First-principles data

1. Ag2Cu2O3 (I41/amd, no. 141): r²SCAN E(VB) − E(VB−1) in the spin channel of the valence-band maximum 0.00 eV
2. RbTlCo2Br6 (C2/c, no. 15): r²SCAN+U+rVV10 mean Rb Bader volume 30.2 Å3, mean Tl Bader volume 32.6 Å3, mean Co Bader volume 14.2 Å3, mean Br Bader volume 39.3 Å3